First-principles data

With r²SCAN, we obtain for an O atom (bonded to 2 In and 2 Zn; 3.23 Å from the defect) at an O vacancy (charge +2; the missing O was bonded to 2 In and 1 Zn; nearest metals In at 2.2 Å, Zn at 2.5 Å, Ga at 2.9 Å, In at 3.4 Å and Zn at 3.5 Å) in a-InGaZnO4 cooled at a rate of 3 × 10¹² K/s (remark: such values missed their lab check; a learned potential made the glass) a ¹⁷O NMR quadrupolar coupling parameter C_Q of -2.88 MHz and a quadrupolar asymmetry parameter ηQ of 0.78.